First-principles data

N_O in amorphous In-Ga-Zn-O (In:Ga:Zn = 5:1:3), where the host O had one 2.10 Å bond to Zn and three bonds to In of 2.10, 2.12 and 2.33 Å by hybrid DFT (HSE06) (remark: a learned potential made the glass; not checked against measurements, and a related check on crystals missed; a single hole may be bound too weakly; one site in one model) -> effective correlation energy U -0.05 eV
N_O in amorphous In-Ga oxide (In:Ga = 1:5), O site originally coordinated by three Ga atoms at 1.83, 1.95 and 1.95 Å by HISS (remark: a learned potential made the glass; not checked against measurements, and a related check on crystals missed; a single hole may be bound too weakly; one site in one model) -> effective correlation energy U 0.94 eV
interstitial O2 in a-InGaZnO4 (cooling rate 270 K/ps), site beside a cavity, triplet O2 when q = 0, no metal–O bond at either end by DFT (r2SCAN) (remark: a learned potential made the glass; not checked against measurements, and a related check on crystals missed; one site in one model; includes a lasting rearrangement of the glass) -> effective correlation energy U -0.11 eV
intact O2 molecule in the interstitial space of amorphous In–Ga–Zn oxide (In/Ga/Zn = 1/1/2), site beside a cavity, triplet O2 when q = 0, no metal–O bond at either end by DD-PBE0 (remark: a learned potential made the glass; not checked against measurements, and a related check on crystals missed; one site in one model) -> effective correlation energy U 0.52 eV
N vacancy close to the Si(001)/Si4O5N2 interface, z = 3.4 Å into a-Si4O5N2 (z = 0 at interface 1), bonding neighbors: 3 Si by HISS (remark: one site in one model; the defect moves or rebonds away from this site; includes a wider rearrangement of the stack; the same calculation in HSE06 missed its lab check) -> effective correlation energy U (charge 0) -0.06 eV
interstitial H near the interface of nitrided SiO2 on 4H-SiC(11-20), 3.8 Å into the 4H-SiC from interface 2, bonded to 1 C + 1 Si at charge +1, bonded to 3 Si at charge -1 by HISS (remark: one site in one model; the same calculation in HSE06 missed its lab check) -> effective correlation energy U (charge 0) -1.40 eV
near-interface Si vacancy at SiO2 on Si(001) (model 3), Si side of interface 2, 8.8 Å in, site bound to 4 Si by DFT (r2SCAN) (remark: one site in one model; a nearby site is lower; a lower state of another sort isn't counted; the defect moves or rebonds away from this site; the carrier is trapped on other atoms nearby; the same calculation in HSE06 missed its lab check) -> effective correlation energy U (charge -1) 0.38 eV, effective correlation energy U (charge -2) 0.63 eV
N_O in amorphous In-Ga-Zn-O (In:Ga:Zn = 3:2:1), O site originally coordinated by two Ga at 1.85 and 1.97 Å and two In at 2.25 and 2.63 Å by hybrid DFT (HSE06) (remark: a learned potential made the glass; not checked against measurements, and a related check on crystals missed; a single hole may be bound too weakly; one site in one model; includes a lasting rearrangement of the glass) -> effective correlation energy U -0.03 eV
peroxide O-O dimer (self-trapped holes, defect charge +2) in amorphous Ga-Zn-O (2:1 Ga:Zn), in the few-Å vicinity of a VBM O atom, initially threefold coordinated (Ga 1.86 Å, Zn 1.88 Å, Zn 2.00 Å) by HISS (remark: a learned potential made the glass; not checked against measurements, and a related check on crystals missed; a single hole may be bound too weakly; one site in one model; includes a lasting rearrangement of the glass; a lower form of another sort isn't counted) -> effective correlation energy U -0.28 eV
O interstitial in amorphous In-Ga-O (In:Ga = 3:1), at a site where it rests at charge 0 as a peroxide ion, with O bonded to In at 2.18 Å, In at 2.20 Å, In at 2.37 Å, and O bonded to Ga at 2.14 Å, In at 2.19 Å by DD-PBE0 (remark: a learned potential made the glass; not checked against measurements, and a related check on crystals missed; a single hole may be bound too weakly; one site in one model) -> effective correlation energy U -1.58 eV
an N vacancy near the interface of pseudomorphic Al0.25Ga0.75N on GaN(0001), 4.1 Å into the Al0.25Ga0.75N from interface 2, the N face, (000-1), of GaN against Al0.25Ga0.75N, at a site bonded to 1 Al + 3 Ga by TASK (remark: one site in one model; the same calculation in HSE06 missed its lab check) -> effective correlation energy U (charge +2) -0.18 eV, effective correlation energy U (charge +1) 2.90 eV, effective correlation energy U (charge 0) 0.17 eV
N_O in amorphous In-Ga-Zn-O (In:Ga:Zn = 1:3:2), site: O, original bonds: O–Ga 1.82 Å, O–Ga 1.88 Å, O–Zn 1.94 Å by DD-PBE0 (remark: a learned potential made the glass; not checked against measurements, and a related check on crystals missed; a single hole may be bound too weakly; one site in one model) -> effective correlation energy U 0.39 eV